{"compound": "hafnium dioxide (HfO₂)", "space_group": "No. 29", "system": "pair made of F substituting for O and Mg substituting for Hf (F_O–Mg_Hf), charge state 0, total spin 1/2, O site with CN = 3 (avg. O–Hf 2.10 Å), point group ≈ C1", "method": "r²SCAN on HSE06 geometries", "remark": "this charge is never the stable one; the electron may be partly the host's own", "summed spin population Σρ(F) [electrons]": 0.00, "summed spin population Σρ(Hf) [electrons]": -0.03, "summed spin population Σρ(Mg) [electrons]": -0.01, "summed spin population Σρ(O) [electrons]": 1.03}